r2SCAN+rVV10 gives the 197Au Mössbauer effect in C14H16AuS6 (P-1) an electric quadrupole splitting at the gold nucleus of 1.61 mm/s, an EFG Vzz (Au) of 14.0 ×10²¹ V/m² and an asymmetry parameter of the electric field gradient at Au of 0.74.
r2SCAN meta-GGA predicts that the 197Au Mössbauer effect in AuZn3 (Pmmn) has an electric quadrupole splitting at the gold nucleus of -0.32 mm/s, an EFG Vzz (Au) of -2.76 ×10²¹ V/m² and an asymmetry parameter of the electric field gradient at Au of 0.73.
r2SCAN meta-GGA gives the 193Ir Mössbauer effect in Ti3IrPd2 (P4/mmm) an electric quadrupole splitting at the iridium nucleus of 1.11 mm/s, an EFG Vzz (Ir) of 7.23 ×10²¹ V/m² and an asymmetry parameter of the electric field gradient at Ir of 0.00.
r2SCAN meta-GGA gives the 193Ir Mössbauer effect in MgTiIrPt (I-4m2) an electric quadrupole splitting at the iridium nucleus of 1.34 mm/s, an EFG Vzz (Ir) of 8.70 ×10²¹ V/m² and an asymmetry parameter of the electric field gradient at Ir of 0.00.
r2SCAN meta-GGA gives the 193Ir Mössbauer spectrum of VNi2Ir2 (C2/m) an electric quadrupole splitting at the iridium nucleus of -0.99 mm/s, an EFG Vzz (Ir) of -6.16 ×10²¹ V/m² and an asymmetry parameter of the electric field gradient at Ir of 0.50.
r2SCAN+rVV10 predicts that the 193Ir Mössbauer spectrum of ScIrCl6 (C2) has an electric quadrupole splitting at the iridium nucleus of -0.23 mm/s, an EFG Vzz (Ir) of -1.44 ×10²¹ V/m² and an asymmetry parameter of the electric field gradient at Ir of 0.44.
r2SCAN meta-GGA predicts that the 197Au Mössbauer effect in YAuO3 (Pbcm) has an electric quadrupole splitting at the gold nucleus of 2.26 mm/s, an EFG Vzz (Au) of 21.3 ×10²¹ V/m² and an asymmetry parameter of the electric field gradient at Au of 0.02.
r2SCAN meta-GGA predicts that the 197Au Mössbauer effect in AuZr2O2 (I4/mmm) has an electric quadrupole splitting at the gold nucleus of 4.59 mm/s, an EFG Vzz (Au) of 43.3 ×10²¹ V/m² and an asymmetry parameter of the electric field gradient at Au of 0.00.